the aqueous cleavage of the Ti-O bond of Ti(OH)3-OTi(OH)3 (a cluster model of TiO2) by HF2⁻, no further explicit waters, etchant at 1 mol/L, a path on which the metal first binds the new group by r2SCAN-D4/SMD//B3LYP-D4 (remark: this method missed its lab check; the change with temperature is unreliable; the metal has fewer neighbors than in many solids, so may react far more easily than its film; the metal may hold too few waters; with so few waters the barrier may be far off; ωB97M-V's barriers on metals are below measured ones; forms with a further bridge, which can be much lower, were left out) -> log₁₀(k_TST/s⁻¹) per bond (80 °C, [etchant] = 1 M) 5.4
acid-promoted hydrolysis of the Ge–N linkage in GeF3-NHGe(OH)3, a molecular model of surface-oxidised germanium nitride, by H3O⁺ in the aqueous phase, associative pathway, 3 additional explicit waters, etchant concentration 1 mol/L by PBE0-D3(BJ)/SMD//B3LYP-D4 (remark: this method missed its lab check; the change with temperature is unreliable; probably too high, as the hydronium must stay beside the bond) -> log₁₀(k_TST/s⁻¹) per bond (80 °C, [etchant] = 1 M) 5.4, log₁₀(k_TST/s⁻¹) per bond (160 °C, [etchant] = 1 M) 6.2
the aqueous oxidation of the Si-Si bond of SiF-Si at a corner of a ten-atom cage cut from silicon and capped with H, as on a (111) face (a cluster model of silicon) by peracetic acid with HF, 3 further explicit waters, etchant at 1 mol/L, its parts already together, multistep oxidation by ωB97M-V/C-PCM//B3LYP-D4 (remark: this method missed its lab check; the change with temperature is unreliable) -> log10 of the per-bond transition state theory rate in s⁻¹ at 80 °C with 1 M preformed etchant complex -2.7
Si–C bond cleavage in the low-k organosilicate cluster model Si(OH)F2–CH3 by F⁻ with NH4⁺ in aqueous solution, associative route in 1 M pre-associated etchant with 3 extra explicit solvent waters by r2SCAN-D4/SMD//B3LYP-D4 (remark: this method missed its lab check; the change with temperature is unreliable) -> log10 of the per-bond transition state theory rate in s⁻¹ at 80 °C with 1 M preformed etchant complex -8.7
the aqueous cleavage of the Si-O bond of Si(OH)3-OH by water (helped by H2PO4⁻), 3 further explicit waters, etchant at 1 mol/L, associative path by ωB97M-V/C-PCM//B3LYP-D4 (remark: this method missed its lab check; the change with temperature is unreliable) -> log₁₀(k_TST/s⁻¹) per bond (80 °C, [etchant] = 1 M) 3.3, log₁₀(k_TST/s⁻¹) per bond (160 °C, [etchant] = 1 M) 3.1
water-induced Si-O bond cleavage of the Si(C6H5)(OH)2-OSiH3 cluster (low-k film or silane monolayer model) in aqueous solution, associative reaction in pure water with 3 more waters included explicitly by ωB97M-V/C-PCM//B3LYP-D4 (remark: this method missed its lab check; the change with temperature is unreliable) -> log10 k (Eyring, per bond, k in s⁻¹, 80 °C, pure water) -2.9, log10 k (Eyring, per bond, k in s⁻¹, 160 °C, pure water) -1.7
oxidation by H2O2(aq) combined with F⁻ of the silicon-germanium bond in the Si(GeH3)3-GeH3 cluster used to model SiGe, 3 extra explicit H2O, preassociated etchant at 1 mol/L, multistep oxidation by r2SCAN-D4/SMD//B3LYP-D4 (remark: this method missed its lab check; the change with temperature is unreliable; ωB97M-V's barriers for Ge and SiGe are far above those from measured etch rates) -> log10 of the per-bond transition state theory rate in s⁻¹ at 80 °C with 1 M preformed etchant complex -0.3
SiH(OH)2-SiH3 + OH⁻ + N(CH3)4⁺ (aqueous Si–Si cleavage, Si cluster model), associative route in 1 M pre-associated etchant with 3 extra explicit solvent waters by r2SCAN-D4/SMD//B3LYP-D4 (remark: this method missed its lab check; the change with temperature is unreliable; rough, as its top isn't a saddle) -> log10 of the per-bond transition state theory rate in s⁻¹ at 80 °C with 1 M preformed etchant complex 5.3